Simulation summary

r²SCAN+rVV10 predicts that Na₂(BF₄)F in P2₁/c, No. 14 (no spin) has a volume per atom of 12 Å³/atom.
r²SCAN gives Li3Rh2H6 in I4/mmm a crystal density of 4.26 g cm⁻³, a signed distance to the hull of all other phases (positive above) of 55 meV atom⁻¹, a cohesive energy (E_coh) of 3.07 eV atom⁻¹ and an electronic density of states at the Fermi level N(E_F) of 0.22 per eV per atom.
r²SCAN predicts that PtIrO₄ in Cmmm, No. 65 has a theoretical electronic band gap of 0.0 eV.
r²SCAN+D4 predicts that Sb₂PoTe₂ in P3̄m1, No. 164 has a magnetic moment per atom of 0.0 μB/atom.
r²SCAN+rVV10 gives zinc(II) nitrate in R3̄, No. 148 a pressure dependence of the mean index of refraction d⟨n⟩/dP of 9.91 10⁻³ per GPa, a maximum stress-optic coefficient of 19.6 per TPa, a maximum acousto-optic figure of merit M_2 for longitudinal waves of 6.32 10⁻¹⁵ s³/kg and a max. Brillouin FOM (n⁷p²/ρv) of 205.9 10⁻⁹ m² s/kg.
HSE06 gives KAuTe in P6₃/mmc, No. 194 a theoretical electronic band gap of 0.0 eV.
PBEsol gives ordered Ba₀.₅Sr₀.₅ in P6̄m2, No. 187 a magnetic moment per atom of 0.0 μB/atom.
r²SCAN+rVV10 gives InHfBr₃F₂ in Cm, No. 8 a theoretical electronic band gap of 2.9 eV.